| compound | symmetry | case | functional | result |
|---|---|---|---|---|
| RbAu3O2 | P-3m1 | - | PBE | lattice parameter a 6.147 Å; unit-cell parameter c 4.938 Å; theoretical density 7.278 g/cm3; mean nearest-neighbor separation 2.341 Å |
| tetragonal C2 Ta1 V1 | P4/mmm, #123 | at 5 GPa | PBEsol | lattice parameter a 3.039 Å; unit-cell parameter c 4.278 Å; theoretical density 10.76 g/cm3; mean nearest-neighbor separation 2.139 Å; mean bond length between the V site and its 6 nearest neighbours 2.146 Å |